Calculated properties

Calculations on a (11-20) film of AuBi2As (about 10 Å thick (on the ordered crystal's own axes)) with HSE06 yield a WF of 4.39 eV.
Calculations on the (10-11) facet of PdNi2 [#164] (8.8 Å slab) with PBEsol yield a WF of 4.88 eV.